Relaxed structures from a DFT study of the aqueous equilibrium [La(C4H5O6)(H2O)8]²⁺ ⇌ [La(C4H4O6)(H2O)7]⁺ + H2O + H⁺; ligand, in any protonation state: L-tartrate

They can include metastable forms and fragments. Learned potentials proposed many of the starting structures.

A dissolved species (4 C, 21 H, 1 La and 14 O atoms, charge +2, singlet), relaxed in B3LYP-D4 in a continuum of water:
40
pbc="F F F"
La 0.607 0.601 1.427
O -3.11 -1.976 -4.286
C -1.935 -1.754 -4.074
O -0.988 -2.272 -4.847
C -1.448 -0.829 -2.951
O -0.047 -0.944 -2.769
C -2.224 -1.035 -1.638
O -1.778 -2.202 -0.969
C -2.052 0.189 -0.715
O -1.65 -0.015 0.466
O -2.316 1.313 -1.201
H -1.646 0.192 -3.312
H -3.296 -1.105 -1.881
O 0.589 -1.912 0.516
O 3.109 -0.289 1.105
O 2.238 2.693 1.46
O -0.637 2.782 0.407
O 1.265 0.835 -1.099
O 1.974 0.659 3.735
O -0.435 -1.083 3.205
O -0.775 2.007 3.19
H -0.108 -1.982 -4.528
H 0.139 -1.747 -2.248
H -2.16 -2.994 -1.378
H -0.237 -2.091 0.016
H 1.314 -2.167 -0.074
H 3.273 -0.758 0.271
H 3.427 -0.888 1.798
H 2.007 3.464 0.917
H 3.159 2.49 1.233
H -0.096 3.381 -0.131
H -1.311 2.405 -0.213
H 0.779 0.255 -1.729
H 1.134 1.737 -1.428
H 2.131 -0.203 4.152
H 2.845 1.083 3.693
H -0.218 -0.949 4.14
H -0.194 -2.004 3.014
H -1.027 2.828 2.734
H -0.306 2.288 3.991

A dissolved species (4 C, 19 H, 1 La and 13 O atoms, charge +2, singlet), relaxed in B3LYP-D4 in a continuum of water:
37
pbc="F F F"
La -0.583 1.45 -0.284
O -1.211 -1.007 0.007
C -0.661 -2.056 -0.431
O -0.223 -2.23 -1.598
C -0.415 -3.187 0.577
O -1.074 -2.968 1.794
C 1.13 -3.362 0.758
O 1.737 -3.786 -0.443
C 1.781 -2.075 1.272
O 2.697 -1.536 0.475
O 1.481 -1.544 2.326
H -0.767 -4.134 0.139
H 1.286 -4.13 1.531
O -0.096 0.275 -2.579
O -2.81 1.418 1.15
O 0.321 3.322 -1.9
O 2.029 1.194 -0.31
O -2.638 2.093 -1.8
O 0.173 0.935 2.177
O -0.67 3.751 1.002
H -1.271 -2.014 1.845
H 1.222 -3.407 -1.189
H 2.825 -2.124 -0.302
H -0.108 -0.695 -2.358
H 0.776 0.45 -2.963
H -3.254 2.272 1.272
H -2.693 1.064 2.046
H 1.095 3.828 -1.606
H 0.539 3.023 -2.797
H 2.437 1.369 -1.172
H 2.356 0.313 -0.043
H -2.549 1.91 -2.749
H -3.493 1.71 -1.545
H 0.697 0.115 2.294
H 0.702 1.639 2.583
H -0.803 3.725 1.963
H 0.035 4.401 0.858

A dissolved species (4 C, 15 H, 1 La and 11 O atoms, charge +2, singlet), relaxed in B3LYP-D4 in a continuum of water:
31
pbc="F F F"
La -1.028 -0.664 -1.231
O -2.089 0.401 0.734
C -1.579 1.189 1.595
O -2.136 1.594 2.627
C -0.141 1.685 1.321
O 0.339 1.137 0.097
C 0.785 1.306 2.485
O 0.798 -0.1 2.695
C 2.212 1.794 2.212
O 2.473 2.955 1.968
O 3.153 0.863 2.257
H -0.178 2.782 1.253
H 0.437 1.829 3.388
O 1.448 -0.952 -1.988
O -3.011 -0.987 -2.907
O -0.008 -1.922 0.803
O -0.681 1.28 -2.948
O -1.156 -3.235 -1.728
H 0.306 -1.292 1.493
H -3.287 -1.876 -3.18
H 1.77 -1.866 -2.058
H -0.661 2.176 -2.572
H -1.182 -3.535 -2.65
H 0.521 -0.308 3.601
H 0.743 -2.506 0.616
H 2.098 -0.496 -1.43
H 0.102 1.227 -3.519
H 2.728 0.001 2.464
H -3.045 -0.444 -3.711
H -0.55 -3.842 -1.274
H 0.817 1.807 -0.414

A dissolved species (4 C, 17 H, 1 La and 12 O atoms, charge +2, singlet), relaxed in B3LYP-D4 in a continuum of water:
34
pbc="F F F"
La 0.236 0.451 1.315
O -0.712 1.701 -0.691
C -0.566 1.274 -1.871
O 0.412 1.529 -2.618
C -1.573 0.257 -2.424
O -2.613 0.018 -1.501
C -0.811 -1.038 -2.82
O -0.086 -0.871 -4.018
C 0.117 -1.574 -1.717
O -0.118 -1.485 -0.521
O 1.208 -2.176 -2.141
H -1.981 0.661 -3.366
H -1.562 -1.828 -2.989
O -0.503 1.186 3.708
O 2.521 -0.451 2.256
O -0.202 -1.812 2.59
O 1.402 2.72 1.875
O -2.363 0.058 1.233
O 2.188 0.815 -0.466
H -3.327 -0.474 -1.936
H 0.386 -0.015 -3.944
H 1.258 -2.104 -3.12
H 0.189 1.47 4.327
H -1.063 0.574 4.211
H 3.285 0.146 2.231
H 2.518 -0.832 3.149
H -0.288 -2.574 1.995
H -1.002 -1.83 3.139
H 1.526 2.976 2.803
H 2.255 2.884 1.443
H -2.648 -0.787 1.611
H -2.534 -0.009 0.263
H 1.795 1.141 -1.303
H 2.653 -0.002 -0.705

A dissolved species (4 C, 19 H, 1 La and 13 O atoms, charge +2, singlet), relaxed in B3LYP-D4 in a continuum of water:
37
pbc="F F F"
La 1.213 -0.964 0.223
O 0.069 2.3 -1.415
C -1.103 2.065 -1.177
O -1.834 1.361 -2.032
C -1.823 2.555 0.086
O -0.929 3.084 1.023
C -2.72 1.459 0.706
O -3.761 1.157 -0.216
C -1.932 0.188 1.073
O -0.692 0.339 1.306
O -2.554 -0.894 1.096
H -2.488 3.371 -0.245
H -3.135 1.876 1.64
O -0.758 -1.394 -1.508
O 3.844 -1.134 0.255
O 1.74 0.151 -2.121
O 1.798 -3.197 -1.007
O 2.009 1.538 0.559
O 1.957 -1.199 2.722
O -0.478 -2.71 1.264
H -2.743 1.202 -1.657
H -0.432 2.326 1.39
H -4.063 0.249 -0.027
H -1.072 -0.575 -1.929
H -1.536 -1.743 -1.043
H 4.296 -0.789 -0.532
H 4.293 -0.716 1.008
H 1.465 -0.379 -2.885
H 1.165 0.945 -2.133
H 2.705 -3.332 -1.324
H 1.223 -3.471 -1.738
H 2.909 1.708 0.241
H 1.424 2.06 -0.027
H 2.664 -0.607 3.026
H 1.251 -1.114 3.383
H -1.33 -2.205 1.266
H -0.644 -3.512 0.745

A dissolved species (4 C, 21 H, 1 La and 14 O atoms, charge +2, singlet), relaxed in B3LYP-D4 in a continuum of water:
40
pbc="F F F"
La -0.521 -1.475 -0.335
O -0.268 3.133 -0.743
C 0.5 3.636 0.058
O 0.257 4.78 0.681
C 1.839 3.02 0.464
O 2.326 2.161 -0.543
C 1.732 2.228 1.804
O 1.496 3.108 2.876
C 0.649 1.137 1.74
O 0.894 0.131 1.022
O -0.403 1.341 2.395
H 2.546 3.842 0.652
H 2.71 1.739 1.934
O -1.949 -0.792 1.796
O -3.105 -1.904 -0.883
O 1.782 -2.693 -0.811
O -1.068 -4.081 -0.542
O -0.843 -1.958 -2.939
O 1.092 0.014 -1.85
O 0.216 -2.846 1.844
O -1.763 0.77 -0.927
H -3.457 -2.736 -0.527
H -1.536 -2.595 -3.171
H -2.144 0.784 -1.819
H -0.55 -4.638 0.06
H 1.455 0.779 -1.349
H 2.265 -2.243 -1.522
H -1.481 0.031 2.106
H -0.141 -2.422 2.641
H 0.569 2.968 3.147
H 2.714 2.692 -1.256
H -0.057 -2.248 -3.428
H 0.668 0.394 -2.633
H -0.972 -4.49 -1.416
H 1.174 -2.89 1.989
H -0.625 5.119 0.432
H -2.851 -0.515 1.575
H 1.75 -3.627 -1.07
H -1.188 1.561 -0.881
H -3.713 -1.216 -0.571

A dissolved species (4 C, 17 H, 1 La and 12 O atoms, charge +2, singlet), relaxed in B3LYP-D4 in a continuum of water:
34
pbc="F F F"
La 0.834 -0.921 0.7
O 0.622 3.496 -0.545
C 0.376 2.389 0.001
O 1.233 1.603 0.482
C -1.093 1.941 0.016
O -1.182 0.744 0.764
C -1.565 1.702 -1.452
O -2.543 0.687 -1.458
C -2.11 2.974 -2.109
O -1.377 4.058 -2.031
O -3.18 2.946 -2.697
H -1.709 2.721 0.491
H -0.701 1.375 -2.059
O 3.373 -0.652 1.32
O -1.207 -2.173 1.8
O 2.209 -0.988 -1.543
O 0.987 -0.69 3.292
O -0.795 -1.562 -1.285
O 1.656 -3.416 0.894
H 1.88 -0.66 3.671
H 2.216 -3.771 0.185
H 3.142 -1.254 -1.509
H -1.976 -2.258 1.214
H 3.892 -0.042 0.772
H -1.199 -2.443 -1.263
H -3.282 0.981 -2.025
H 0.485 -1.297 3.859
H -2.06 0.347 0.626
H -1.554 -1.785 2.619
H -1.536 -0.933 -1.413
H 3.899 -1.467 1.363
H 1.825 -1.479 -2.286
H 0.98 -4.095 1.052
H -0.538 3.922 -1.447

A dissolved species (4 C, 15 H, 1 La and 11 O atoms, charge +2, singlet), relaxed in B3LYP-D4 in a continuum of water:
31
pbc="F F F"
La -1.038 0.008 0.497
O 2.645 -2.021 -0.336
C 2.95 -1.007 -0.936
O 3.83 -0.968 -1.922
C 2.365 0.374 -0.637
O 1.63 0.366 0.57
C 1.381 0.791 -1.738
O 0.378 -0.225 -1.768
C 0.765 2.167 -1.373
O -0.33 2.123 -0.725
O 1.386 3.19 -1.703
H 3.193 1.099 -0.602
H 1.906 0.86 -2.701
O 0.033 -2.352 0.628
O -2.634 -1.026 2.328
O -3.147 1.565 0.514
O -2.646 -0.983 -1.311
O -0.475 1.237 2.725
H 4.167 -1.866 -2.114
H 2.181 0.11 1.326
H -0.188 -0.11 -2.547
H 0.008 -2.819 1.477
H 0.983 -2.282 0.383
H -3.247 -1.724 2.045
H -2.229 -1.36 3.144
H -2.984 2.495 0.29
H -3.692 1.586 1.317
H -2.536 -1.912 -1.572
H -3.601 -0.857 -1.198
H -1.207 1.565 3.272
H 0.154 1.974 2.668

A dissolved species with 12 outer waters (4 C, 43 H, 1 La and 25 O atoms, charge +2, singlet), relaxed in B3LYP-D4 in a continuum of water:
73
pbc="F F F"
La 0.456 -1.25 0.553
O -1.268 2.461 -1.081
C -2.201 2.654 -0.316
O -3.449 2.567 -0.742
C -2.036 2.996 1.17
O -0.696 3.023 1.569
C -2.863 2.025 2.056
O -4.239 2.172 1.749
C -2.403 0.568 1.878
O -1.155 0.389 1.782
O -3.282 -0.323 1.837
H -2.458 4.005 1.304
H -2.664 2.309 3.104
O -1.294 -0.545 -1.32
O 3.02 -1.562 0.931
O 1.722 -1.185 -1.923
O 0.771 -3.712 -0.082
O 1.179 1.107 -0.351
O 1.198 -0.498 2.958
O -1.661 -2.568 1.344
H -4.071 2.559 0.037
H -0.408 2.087 1.65
H -4.637 1.282 1.807
H -1.284 0.415 -1.474
H -2.244 -0.774 -1.123
H 3.585 -1.743 0.15
H 3.403 -0.782 1.399
H 1.088 -1.47 -2.622
H 1.729 -0.211 -1.947
H 1.666 -4.086 -0.273
H 0.184 -4.008 -0.827
H 1.923 1.655 -0.001
H 0.438 1.72 -0.513
H 2.05 0.006 2.906
H 0.527 0.138 3.253
H -2.318 -1.876 1.587
H -2.129 -3.138 0.692
O 4.136 -2.287 -1.5
H 4.887 -1.971 -2.024
H 3.323 -1.861 -1.868
O -5.061 0.727 -2.332
H -4.467 1.454 -2.072
H -4.91 0.607 -3.283
O 3.142 2.731 0.646
H 2.551 3.533 0.693
H 3.851 2.958 0.026
O 3.577 0.665 2.411
H 4.35 0.812 3.004
H 3.481 1.472 1.855
O 1.318 4.716 0.659
H 1.123 4.756 -0.305
H 0.571 4.187 1.016
O -0.403 -1.987 -3.44
H -0.663 -1.697 -4.327
H -0.878 -1.401 -2.8
O -0.891 -4.39 -2.121
H -0.761 -3.611 -2.706
H -1.753 -4.227 -1.677
O 0.539 4.514 -2.021
H -0.073 3.784 -1.808
H 1.213 4.113 -2.591
O -3.155 -3.796 -0.647
H -3.572 -2.915 -0.806
H -3.88 -4.409 -0.453
O -3.851 -1.178 -0.789
H -4.373 -0.549 -1.345
H -3.883 -0.838 0.128
O 3.272 -4.72 -0.593
H 3.697 -3.934 -1.009
H 3.253 -5.397 -1.286
O 5.73 0.992 4.103
H 5.795 1.884 4.482
H 6.582 0.857 3.658

A dissolved species with 12 outer waters (4 C, 43 H, 1 La and 25 O atoms, charge +2, singlet), relaxed in B3LYP-D4 in a continuum of water:
73
pbc="F F F"
La 0.338 -0.975 0.522
O -0.746 2.79 -0.603
C -1.912 2.755 -0.263
O -2.871 2.552 -1.16
C -2.382 2.954 1.184
O -1.302 3.082 2.069
C -3.348 1.83 1.631
O -4.524 1.892 0.841
C -2.691 0.443 1.526
O -1.457 0.385 1.809
O -3.403 -0.514 1.145
H -2.948 3.9 1.195
H -3.58 2.012 2.695
O -1.785 -1.229 -1.095
O 2.977 -1.142 0.419
O 0.901 0.149 -1.807
O 0.865 -3.233 -0.71
O 1.217 1.469 1.027
O 1.048 -1.22 3.014
O -1.426 -2.617 1.585
H -3.74 2.4 -0.704
H -0.95 2.175 2.202
H -4.825 0.97 0.717
H -1.805 -0.553 -1.822
H -2.555 -1.052 -0.521
H 3.426 -0.267 0.461
H 3.288 -1.679 1.185
H 0.096 0.385 -2.322
H 1.507 0.925 -1.878
H 1.554 -2.977 -1.37
H 0.09 -3.559 -1.226
H 2.16 1.597 0.769
H 0.68 2.108 0.517
H 1.898 -1.712 3.056
H 1.207 -0.332 3.415
H -2.258 -2.107 1.511
H -1.615 -3.514 1.213
O 3.268 -2.795 2.573
H 2.777 -3.587 2.229
H 4.015 -3.129 3.091
O 2.666 2.267 -2.025
H 3.079 2.406 -2.891
H 2.264 3.139 -1.766
O 1.457 4.573 -1.239
H 0.562 4.317 -1.519
H 1.368 4.621 -0.256
O 2.76 -1.954 -2.24
H 2.098 -1.243 -2.372
H 3.108 -1.732 -1.35
O -1.525 -3.804 -1.895
H -1.703 -3.984 -2.83
H -1.761 -2.857 -1.731
O 1.236 1.422 3.769
H 1.243 1.603 2.799
H 2.08 1.763 4.099
O -2.434 0.031 -5.515
H -1.718 -0.059 -6.165
H -2.896 -0.822 -5.543
O 3.828 1.453 0.247
H 4.543 2.001 0.602
H 3.617 1.797 -0.658
O -1.55 0.644 -3.001
H -1.87 0.437 -3.913
H -2.064 1.406 -2.681
O -1.852 -5.088 0.496
H -2.742 -5.439 0.647
H -1.848 -4.778 -0.439
O 0.956 4.715 1.494
H 0.164 4.156 1.656
H 1.651 4.312 2.037
O 1.74 -4.725 1.439
H 0.954 -4.917 1.973
H 1.398 -4.244 0.648

A dissolved species with 12 outer waters (4 C, 41 H, 1 La and 24 O atoms, charge +2, singlet), relaxed in B3LYP-D4 in a continuum of water:
70
pbc="F F F"
La 1.054 0.028 0.12
O 0.601 4.487 -1.018
C 0.519 3.369 -0.436
O 1.385 2.465 -0.518
C -0.728 3.105 0.431
O -0.675 1.781 0.902
C -2.042 3.343 -0.373
O -3.093 2.628 0.244
C -2.462 4.818 -0.481
O -1.569 5.691 -0.857
O -3.623 5.127 -0.239
H -0.696 3.806 1.283
H -1.9 2.975 -1.406
O 3.316 0.608 1.301
O -1.089 -1.473 0.493
O 2.808 -0.208 -1.815
O 0.831 -0.299 2.706
O -0.664 0.335 -1.896
O 2.021 -2.466 0.338
H 1.307 -1.124 2.963
H 2.88 -2.557 -0.134
H 3.359 -1.016 -1.721
H -1.867 -1.021 0.098
H 3.958 0.955 0.631
H -0.618 -0.486 -2.449
H -3.875 3.215 0.245
H -0.099 -0.485 2.93
H -1.214 1.676 1.738
H -1.301 -1.527 1.457
H -1.57 0.344 -1.524
H 3.769 -0.111 1.766
H 2.451 -0.212 -2.745
H 1.374 -3.016 -0.164
H -0.62 5.25 -0.954
O -2.011 1.483 3.171
H -2.945 1.722 3.067
H -2.012 0.514 3.325
O 0.263 2.111 -3.777
H -0.195 1.601 -3.069
H -0.435 2.362 -4.4
O 4.677 1.574 -0.846
H 4.069 1.003 -1.372
H 5.568 1.247 -1.042
O -3.187 0.04 -0.505
H -3.248 0.997 -0.25
H -3.857 -0.105 -1.19
O 1.7 -0.237 -4.271
H 1.017 -0.909 -4.058
H 1.214 0.619 -4.242
O -0.121 -3.482 -1.034
H -0.633 -2.879 -0.438
H -0.519 -4.361 -0.943
O -4.289 -1.134 1.893
H -4.799 -1.92 1.645
H -3.964 -0.763 1.044
O 4.325 -2.443 -1.178
H 5.186 -2.252 -0.771
H 4.489 -3.171 -1.798
O 1.88 -2.811 3.031
H 2.021 -2.827 2.052
H 2.725 -3.061 3.434
O -1.849 -1.32 3.111
H -2.785 -1.43 2.817
H -1.551 -2.144 3.57
O -0.306 -1.975 -3.318
H -0.241 -2.626 -2.576
H -1.026 -2.288 -3.886
O -0.56 -3.466 4.2
H 0.317 -3.331 3.77
H -0.849 -4.346 3.917

A dissolved species with 12 outer waters (4 C, 41 H, 1 La and 24 O atoms, charge +2, singlet), relaxed in B3LYP-D4 in a continuum of water:
70
pbc="F F F"
La 0.05 0.015 0.735
O 0.468 4.435 -0.578
C 0.009 3.387 -0.054
O 0.64 2.626 0.727
C -1.422 2.971 -0.441
O -1.748 1.828 0.309
C -1.473 2.668 -1.972
O -2.481 1.712 -2.22
C -1.719 3.916 -2.826
O -0.991 4.978 -2.585
O -2.557 3.888 -3.717
H -2.115 3.793 -0.2
H -0.495 2.259 -2.286
O 2.565 -0.219 1.445
O -2.274 -0.865 1.716
O 1.358 0.527 -1.448
O 0.144 0.483 3.301
O -1.401 -0.734 -1.388
O 0.485 -2.536 0.869
H 0.881 -0.012 3.732
H 1.031 -2.833 0.093
H 2.302 0.807 -1.458
H -3.023 -0.38 1.29
H 2.938 0.695 1.437
H -2.06 -1.47 -1.374
H -2.932 1.965 -3.046
H -0.67 0.259 3.801
H -2.695 1.551 0.212
H -2.36 -0.688 2.681
H -1.872 0.05 -1.749
H 3.126 -0.726 0.802
H 1.256 -0.147 -2.153
H -0.344 -3.061 0.868
H -0.364 4.846 -1.774
O -5.062 -0.823 -1.611
H -4.434 -1.582 -1.576
H -4.907 -0.408 -2.474
O 2.408 -0.885 4.085
H 2.253 -1.834 4.204
H 2.605 -0.774 3.123
O 0.573 -1.576 -3.058
H -0.263 -1.333 -2.588
H 0.367 -1.591 -4.004
O 3.296 2.407 1.071
H 2.348 2.678 0.966
H 3.708 3.046 1.671
O 2.063 -3.1 -1.26
H 2.819 -2.504 -1.051
H 1.58 -2.647 -1.985
O -2.295 -0.263 4.412
H -2.348 -0.982 5.061
H -2.91 0.417 4.73
O -2.144 -3.475 1.033
H -2.299 -2.567 1.4
H -2.51 -4.099 1.678
O 4.083 -1.379 -0.471
H 4.229 -0.511 -0.906
H 4.971 -1.716 -0.204
O -4.137 0.669 0.423
H -4.88 1.052 0.913
H -4.527 0.175 -0.348
O -3.168 -2.817 -1.374
H -3.011 -3.485 -2.059
H -2.882 -3.223 -0.516
O 4.001 1.271 -1.301
H 3.907 1.815 -0.483
H 4.4 1.846 -1.971
O 6.552 -2.347 0.279
H 6.77 -2.13 1.199
H 6.587 -3.317 0.245

A dissolved species with 12 outer waters (4 C, 45 H, 1 La and 26 O atoms, charge +2, singlet), relaxed in B3LYP-D4 in a continuum of water:
76
pbc="F F F"
La -0.185 -0.751 0.424
O -0.634 3.307 -0.949
C -1.823 3.509 -0.755
O -2.667 3.578 -1.769
C -2.429 3.686 0.642
O -1.471 3.555 1.655
C -3.614 2.712 0.855
O -4.659 3.058 -0.037
C -3.189 1.244 0.652
O -2.079 0.899 1.156
O -3.967 0.52 -0.008
H -2.833 4.711 0.681
H -3.938 2.829 1.904
O -2.348 -1.398 -0.982
O 2.395 -0.486 0.129
O -0.127 0.61 -1.813
O 0.224 -2.489 -1.59
O 0.816 1.732 0.895
O 0.088 -0.49 2.983
O -1.893 -2.545 1.681
H -3.6 3.593 -1.434
H -1.318 2.595 1.78
H -5.038 2.212 -0.349
H -2.221 -1.331 -1.949
H -3.042 -0.745 -0.723
H 2.817 0.223 -0.406
H 2.972 -1.276 0.071
H 0.679 0.419 -2.349
H -0.181 1.578 -1.73
H 1.143 -2.587 -1.935
H -0.329 -2.26 -2.376
H 1.756 1.799 0.673
H 0.378 2.4 0.328
H 0.399 0.362 3.364
H 0.502 -1.22 3.492
H -2.798 -2.267 1.47
H -1.718 -3.321 1.097
O 1.128 -2.986 1.31
H 1.145 -3.03 2.296
H 0.547 -3.719 1.014
O 3.533 -3.008 0.074
H 4.285 -3.324 0.596
H 2.716 -3.174 0.608
O 2.214 4.046 -0.986
H 1.894 4.316 -0.092
H 1.387 3.911 -1.477
O 2.806 -2.585 -2.509
H 3.064 -3.265 -3.148
H 3.235 -2.826 -1.654
O 3.428 1.625 -1.35
H 3.022 2.515 -1.178
H 4.386 1.763 -1.334
O -1.64 -3.523 4.257
H -1.811 -3.2 3.34
H -1.891 -4.459 4.248
O 0.968 -2.868 4.034
H 0.072 -3.226 4.266
H 1.578 -3.141 4.735
O 1.038 4.913 1.404
H 1.502 4.684 2.224
H 0.175 4.45 1.472
O -0.827 -4.426 0.005
H -0.499 -3.873 -0.745
H -0.996 -5.314 -0.343
O 0.801 2.091 3.631
H 1.711 2.224 3.936
H 0.848 2.15 2.649
O 2.176 0.043 -3.243
H 2.458 -0.864 -2.989
H 2.716 0.653 -2.692
O -1.443 -1.696 -3.625
H -0.914 -1.106 -4.22
H -1.82 -2.382 -4.196
O 0.185 -0.134 -5.167
H 0.932 0.039 -4.551
H -0.178 0.74 -5.377

A dissolved species with 12 outer waters (4 C, 45 H, 1 La and 26 O atoms, charge +2, singlet), relaxed in B3LYP-D4 in a continuum of water:
76
pbc="F F F"
La -0.214 -0.96 0.343
O -1.912 2.752 -2.037
C -2.869 2.961 -1.314
O -4.105 2.881 -1.783
C -2.742 3.321 0.17
O -1.408 3.384 0.589
C -3.626 2.388 1.051
O -4.988 2.607 0.709
C -3.256 0.907 0.879
O -2.049 0.622 1.08
O -4.164 0.113 0.531
H -3.168 4.332 0.282
H -3.439 2.672 2.1
O -2.463 -1.36 -1.136
O 2.438 -0.843 0.1
O 0.246 -0.377 -2.15
O -0.315 -3.287 -1.055
O 0.536 1.546 0.124
O 0.192 -0.006 2.845
O -2.005 -2.271 1.803
H -4.752 2.933 -1.031
H -0.895 2.562 0.368
H -5.39 1.717 0.646
H -2.461 -0.818 -1.953
H -3.188 -0.99 -0.586
H 2.818 -0.242 -0.593
H 2.865 -1.718 -0.019
H 0.991 -0.691 -2.71
H -0.509 -0.183 -2.745
H 0.48 -3.506 -1.602
H -1.037 -3.118 -1.681
H 1.207 1.927 0.745
H 0.845 1.825 -0.768
H -0.161 0.909 3.004
H -0.195 -0.566 3.534
H -2.909 -2.035 1.544
H -1.91 -3.236 1.638
O 1.001 -2.964 1.674
H 1.467 -2.832 2.538
H 0.381 -3.714 1.78
O 3.441 0.714 -1.884
H 3.181 0.069 -2.576
H 2.82 1.465 -1.991
O 3.122 -3.525 0.063
H 2.367 -3.505 0.703
H 3.859 -3.967 0.51
O 0.392 4.943 -0.93
H -0.268 4.494 -0.355
H 0.974 5.422 -0.321
O 1.49 2.76 -2.179
H 1.166 3.609 -1.786
H 0.942 2.614 -2.965
O -2.11 0.3 -3.371
H -2.409 0.239 -4.29
H -2.14 1.249 -3.129
O 2.439 2.607 1.775
H 3.172 2.962 1.248
H 2.785 1.772 2.165
O 2.031 -3.76 -2.374
H 2.556 -3.807 -1.534
H 2.172 -4.602 -2.833
O 2.908 0.008 2.686
H 2.905 -0.314 1.754
H 1.941 0.051 2.881
O -1.072 -4.745 1.127
H -0.842 -4.453 0.214
H -1.342 -5.673 1.072
O 2.434 -1.319 -3.531
H 2.415 -1.365 -4.499
H 2.374 -2.253 -3.209
O 2.504 -2.479 3.887
H 2.853 -1.622 3.549
H 3.27 -3.073 3.923
O -0.703 2.527 3.277
H -0.991 2.924 2.43
H 0.028 3.087 3.58
